Calculated properties

r2SCAN meta-GGA predicts that Lu2NiSn6 in #65 has an optical dielectric constant (real part, 633 nm) of -5.6 and an imaginary permittivity ε″ at 633 nm of 25. r2SCAN meta-GGA predicts that Fe2Pt in Immm has an optical dielectric constant (real part, 633 nm) of -4.3 and an imaginary permittivity ε″ at 633 nm of 24. r2SCAN meta-GGA predicts that Ni6SnGe in #123 has an optical dielectric constant (real part, 633 nm) of -16 and an imaginary permittivity ε″ at 633 nm of 23. r2SCAN meta-GGA predicts that Ni6Ge2H in Fm-3m has an optical dielectric constant (real part, 633 nm) of -16 and an imaginary permittivity ε″ at 633 nm of 24. r2SCAN+rVV10 predicts that CaMgSb2 in #62 has an optical dielectric constant (real part, 633 nm) of 6.7 and an imaginary permittivity ε″ at 633 nm of 8.5. r2SCAN meta-GGA gives Cr5Ir in Cmmm an optical dielectric constant (real part, 633 nm) of 3.2 and an imaginary permittivity ε″ at 633 nm of 25. r2SCAN meta-GGA predicts that NiIr2Ge4 in #12 has an optical dielectric constant (real part, 633 nm) of 5.2 and an imaginary permittivity ε″ at 633 nm of 21. r2SCAN meta-GGA predicts that Ba2PdSn2 in #12 has an optical dielectric constant (real part, 633 nm) of 3.7 and an imaginary permittivity ε″ at 633 nm of 16. r2SCAN meta-GGA gives Sc4In2O in #139 an optical dielectric constant (real part, 633 nm) of -1.7 and an imaginary permittivity ε″ at 633 nm of 15. r2SCAN meta-GGA predicts that YHfPd4Al2 in P-6m2 has an optical dielectric constant (real part, 633 nm) of -2.5 and an imaginary permittivity ε″ at 633 nm of 9.1. r2SCAN meta-GGA gives Ta2VB6 in #191 an optical dielectric constant (real part, 633 nm) of -8.6 and an imaginary permittivity ε″ at 633 nm of 18. r2SCAN meta-GGA predicts that ZrNi2Sn2 in #129 has an optical dielectric constant (real part, 633 nm) of 4.2 and an imaginary permittivity ε″ at 633 nm of 20. r2SCAN+rVV10 gives Y6GaTe3Se2 in #12 an optical dielectric constant (real part, 633 nm) of 2.1 and an imaginary permittivity ε″ at 633 nm of 7.1. r2SCAN meta-GGA gives Sc6PtSb2 in #189 an optical dielectric constant (real part, 633 nm) of -0.03 and an imaginary permittivity ε″ at 633 nm of 12. r2SCAN meta-GGA predicts that La4MgAg5 in #123 has an optical dielectric constant (real part, 633 nm) of -7.6 and an imaginary permittivity ε″ at 633 nm of 16. r2SCAN meta-GGA gives Sc6FeSb2 in #189 an optical dielectric constant (real part, 633 nm) of 2.4 and an imaginary permittivity ε″ at 633 nm of 14. r2SCAN meta-GGA gives Ca2Au9Zn3 in #21 an optical dielectric constant (real part, 633 nm) of -15 and an imaginary permittivity ε″ at 633 nm of 19. r2SCAN meta-GGA predicts that TiRh3 in #194 has an optical dielectric constant (real part, 633 nm) of 20 and an imaginary permittivity ε″ at 633 nm of 40. r2SCAN meta-GGA predicts that HfTiMnFe in #99 has an optical dielectric constant (real part, 633 nm) of 2.1 and an imaginary permittivity ε″ at 633 nm of 14. r2SCAN meta-GGA predicts that Th2Co in #12 has an optical dielectric constant (real part, 633 nm) of -11 and an imaginary permittivity ε″ at 633 nm of 30. r2SCAN+rVV10 gives PbSn3Se4 in #65 an optical dielectric constant (real part, 633 nm) of 24 and an imaginary permittivity ε″ at 633 nm of 38. r2SCAN meta-GGA predicts that Ta4AlC2S in #187 has an optical dielectric constant (real part, 633 nm) of -2.9 and an imaginary permittivity ε″ at 633 nm of 20. r2SCAN meta-GGA predicts that Mo5Mn in #65 has an optical dielectric constant (real part, 633 nm) of -6.1 and an imaginary permittivity ε″ at 633 nm of 32. r2SCAN meta-GGA predicts that Zr2PdAl6 in #164 has an optical dielectric constant (real part, 633 nm) of 0.89 and an imaginary permittivity ε″ at 633 nm of 24. r2SCAN meta-GGA predicts that Ru5Ir3 in #25 has an optical dielectric constant (real part, 633 nm) of 2.2 and an imaginary permittivity ε″ at 633 nm of 46. r2SCAN meta-GGA gives Sc2IrAgGa4 in #38 an optical dielectric constant (real part, 633 nm) of 1.4 and an imaginary permittivity ε″ at 633 nm of 21. r2SCAN meta-GGA predicts that La8Al in #139 has an optical dielectric constant (real part, 633 nm) of -18 and an imaginary permittivity ε″ at 633 nm of 25. r2SCAN meta-GGA predicts that Sc6CuGa5 in #65 has an optical dielectric constant (real part, 633 nm) of 1.2 and an imaginary permittivity ε″ at 633 nm of 26. r2SCAN meta-GGA predicts that Ga3Sn2 in #166 has an optical dielectric constant (real part, 633 nm) of -47 and an imaginary permittivity ε″ at 633 nm of 21. r2SCAN meta-GGA predicts that Ba3GaAlGe2 in #44 has an optical dielectric constant (real part, 633 nm) of 8.1 and an imaginary permittivity ε″ at 633 nm of 15. r2SCAN meta-GGA gives BaIrZn2Sn in #123 an optical dielectric constant (real part, 633 nm) of 8.4 and an imaginary permittivity ε″ at 633 nm of 14. r2SCAN meta-GGA gives TiNbNi2Si4 in #99 an optical dielectric constant (real part, 633 nm) of 8.8 and an imaginary permittivity ε″ at 633 nm of 20.